1. PdCuAl2 (P4/mmm): DFT-r2SCAN formation energy -0.6 eV/atom
2. Cd3 S1 Se2 Te1 Zn1 (Cm): optB88-vdW (remark: doubtful: it includes the strain energy of another functional's geometry) formation energy -0.6 eV/atom
3. Ir1 N1 Ti2 (R-3m): DFT-PBEsol formation energy -1.3 eV/atom
4. Mo1 Ru2 Zr3 (P4/mmm): DFT-r2SCAN formation energy -0.5 eV/atom